DFT results

| formula | case | method | remark | ΔH(298 K) relative to separated reactants [kJ/mol] |
|---|---|---|---|---|
| InF₂···HF complex in the exit channel of the gas-phase abstraction reaction between InF₃ and atomic hydrogen | doublet state | r2SCAN-D4//ωB97X-D3(BJ) | not checked against measurements | -199.2 |
| the product complex of the gas-phase protolysis Sc(N(CH3)2)3 + HCl → Sc(N(CH3)2)2Cl + HN(CH3)2 | singlet | ωB97M-V//ωB97X-D3(BJ) | not checked against measurements | -263.0 |
| reactant-complex minimum on the gas-phase potential energy surface for the oxidative addition Pt(CH₃)₂(CO) + NH₃ → PtH(CH₃)₂(NH₂)(CO) | in the singlet electronic state | r2SCAN-D4//ωB97X-D3(BJ) | not checked against measurements | -109.1 |
| post-reaction complex of the ligand exchange AlF₃ + Al(CH₃)₂Cl → AlClF₂ + Al(CH₃)₂F in the gas phase | in the singlet electronic state | PBE0-D3(BJ)//ωB97X-D3(BJ) | not checked against measurements | -195.0 |
| post-reaction complex of the ligand exchange SnCl₂ + Zn(C₂H₅)₂ → Sn(C₂H₅)Cl + Zn(C₂H₅)Cl in the gas phase | in the singlet electronic state | ωB97M-V//ωB97X-D3(BJ) | not checked against measurements | -115.6 |
| post-reaction complex of the ligand exchange NbI₅ + AlCl₃ → NbClI₄ + AlCl₂I in the gas phase | in the singlet electronic state | r2SCAN-D4//ωB97X-D3(BJ) | not checked against measurements | -85.4 |
| the reactant complex of the gas-phase ligand exchange NiCp2 + AlCl3 → NiCpCl + AlCpCl2 | triplet | PW6B95-D3(BJ)//ωB97X-D3(BJ) | not checked against measurements | -40.0 |
| encounter complex for gas-phase formation of Ru(N(CH₃)₂)Cl₃ and SiH₃Cl from RuCl₄ and SiH₃N(CH₃)₂ by ligand exchange | in the singlet electronic state | PW6B95-D3(BJ)//ωB97X-D3(BJ) | not checked against measurements; a ground state's spin is unsure | -81.5 |
| association complex formed by NbBr₅ and AlI₃ in the gas phase before they exchange ligands to yield NbBr₄I and AlBrI₂ | in the singlet electronic state | ωB97M-V//ωB97X-D3(BJ) | not checked against measurements | -52.5 |
| the product complex of the gas-phase ligand exchange WOCl4 + AlI3 → WOCl3I + AlClI2 | singlet | ωB97M-V//ωB97X-D3(BJ) | not checked against measurements | -82.5 |
| gas-phase association complex of MoCl₅ and Si(OCH₃)(OSiH₃)₃ preceding formation of Mo(OSi(OSiH₃)₃)Cl₄ with loss of CH₃Cl | doublet; second reactant: a molecular model of a methoxy group; surface modeled: silica | PW6B95-D3(BJ)//ωB97X-D3(BJ) | not checked against measurements | -73.4 |
| gas-phase encounter complex of HfI₄ and SiH(OSiH₃)₃ leading to HfHI₃ and SiI(OSiH₃)₃ | singlet; second reactant: a molecular model of a hydride; surface modeled: silica | r2SCAN-D4//ωB97X-D3(BJ) | not checked against measurements | -20.5 |
| ligand-transfer intermediate in the gas-phase reaction Rh(CH₂CHCH₂)₃ + AlH₃ → RhH(CH₂CHCH₂)₂ + AlH₂(CH₂CHCH₂) | singlet, both breaking and forming bonds present | r2SCAN-D4//ωB97X-D3(BJ) | not checked against measurements | -109.5 |
| gas-phase encounter complex of CH₃CH₂OH and SiCl(OSiH₃)₃ leading to HCl and Si(OSiH₃)₃(OCH₂CH₃) | singlet; second reactant: a molecular model of a chloride; surface modeled: silica | PBE0-D3(BJ)//ωB97X-D3(BJ) | not checked against measurements | -26.3 |
| reactant complex (RC) of the protolysis Ga(C₂H₅)₃(g) + CH₃OH(g) → Ga(C₂H₅)₂(CH₃O)(g) + C₂H₆(g) | in the singlet electronic state | PBE0-D3(BJ)//ωB97X-D3(BJ) | not checked against measurements | -48.0 |
| the reactant complex of the gas-phase reaction WCl5 + Si(OH)(NH2)3 → W(OSi(NH2)3)Cl4 + HCl | doublet; second reactant: a molecular model of a silanol on nitride; surface modeled: silicon nitride | PW6B95-D3(BJ)//ωB97X-D3(BJ) | not checked against measurements; strong spin-orbit coupling is left out | -128.5 |
| reactant complex of the gas-phase abstraction Ru(dmbd)(CO)3 + OH → Ru(CH3C(CH2)C(CH2)CH2)(CO)3 + H2O | doublet; dmbd: 2,3-dimethylbutadiene | PW6B95-D3(BJ)//ωB97X-D3(BJ) | not checked against measurements | -60.3 |
| intermediate in the gas-phase protonolysis reaction NbCl₅ + N₂H₄ → Nb(NH₂NH)Cl₄ + HCl | total spin 0, its only reacting bonds being the reactant-side H-N and the product-side Nb-N | PBE0-D3(BJ)//ωB97X-D3(BJ) | not checked against measurements | -34.3 |
| prereaction complex for the addition WOF₄(g) + NH₃(g) → W(NH₂)(OH)F₄(g) | in the singlet electronic state | PW6B95-D3(BJ)//ωB97X-D3(BJ) | not checked against measurements | -66.5 |
| reactant complex of the gas-phase ligand exchange Ir(acac)(CO)2 + Al(C2H5)3 → Ir(C2H5)(CO)2 + Al(C2H5)2(acac) | singlet; acac: acetylacetonate | ωB97M-V//ωB97X-D3(BJ) | not checked against measurements | -60.4 |
| reactant complex of the gas-phase protolysis WOCl4 + (CH3)3CNH2 → WO((CH3)3CNH)Cl3 + HCl | in the singlet electronic state | ωB97M-V//ωB97X-D3(BJ) | not checked against measurements | -102.6 |
| reactant complex of the gas-phase reaction Mo(MeCp)(CO)2(NO) + SiH(NH2)3 → MoH(CO)2(NO) + Si(NH2)3(cyclo[C(CH3)CHCHCHCH]) | singlet; second reactant: a molecular model of a hydride on nitride; surface modeled: silicon nitride | r2SCAN-D4//ωB97X-D3(BJ) | not checked against measurements | -17.9 |
| reactant complex of the gas-phase reaction Ru(dmbd)(CO)2 + Si(NH2)(OSiH3)3 → RuH(NHSi(OSiH3)3)(dmbd)(CO)2 | singlet; second reactant: a molecular model of an amino group on oxide; surface modeled: silicon oxynitride; dmbd: 2,3-dimethylbutadiene | ωB97M-V//ωB97X-D3(BJ) | not checked against measurements | -104.1 |
| product complex of the gas-phase abstraction Ni(tmeda)Cl2 + H → Ni(tmeda)Cl + HCl | doublet; tmeda: tetramethylethylenediamine | r2SCAN-D4//ωB97X-D3(BJ) | not checked against measurements | -108.8 |
| the reactant complex of the gas-phase abstraction Ir(EtCp)(chd) + CH3 → Ir(cyclo[C(CH2CH2)CHCHCHCH])(chd) + CH4 | doublet; chd: 1,3-cyclohexadiene | ωB97M-V//ωB97X-D3(BJ) | not checked against measurements | -4.3 |
| reactant complex of the gas-phase ligand exchange Rh(acac)(cod) + Al(CH3)3 → Rh(CH3)(cod) + Al(acac)(CH3)2 | singlet; acac: acetylacetonate, cod: 1,5-cyclooctadiene | PW6B95-D3(BJ)//ωB97X-D3(BJ) | not checked against measurements | -70.2 |
| the reactant complex of the gas-phase reaction HfI4 + Si(OH)3(Si(OH)3) → Hf(Si(OH)3)I3 + SiI(OH)3 | singlet; second reactant: a molecular model of an oxygen vacancy, which is an Si-Si bond; surface modeled: silica | PBE0-D3(BJ)//ωB97X-D3(BJ) | not checked against measurements | -122.3 |
| the reactant complex of the gas-phase insertion ZrCl4 + SiCl2 → Zr(SiCl3)Cl3 | singlet | r2SCAN-D4//ωB97X-D3(BJ) | not checked against measurements | -63.5 |
| reactant complex of the gas-phase oxidative addition Ir(acac)(CO) + N2H4 → Ir(acac)(NH2)2(CO) | singlet; acac: acetylacetonate | ωB97M-V//ωB97X-D3(BJ) | not checked against measurements | -206.0 |
| association complex formed by WCl₅ and SiH(CH₃)₃ in the gas phase before they exchange ligands to yield WHCl₄ and SiCl(CH₃)₃ | doublet state | PBE0-D3(BJ)//ωB97X-D3(BJ) | not checked against measurements; strong spin-orbit coupling is left out | -48.7 |
| the reactant complex of the gas-phase ligand exchange AlH(CH3)2 + AlI3 → AlH(CH3)I + Al(CH3)I2 | singlet | ωB97M-V//ωB97X-D3(BJ) | not checked against measurements | -134.7 |
| prereaction complex for the addition WOCl₄(g) + NH₃(g) → W(NH₂)(OH)Cl₄(g) | in the singlet electronic state | PBE0-D3(BJ)//ωB97X-D3(BJ) | not checked against measurements | -68.0 |